Simulation summary

With r2SCAN+U, we obtain for orthorhombic Pb3ZrTi2O9 (Pmm2) a weight fraction released as O2 in the first step of 1.7 %.
With r2SCAN+U, we obtain for triclinic BiTiNbO6 (P1) a weight fraction released as O2 in the first step of 5.4 %.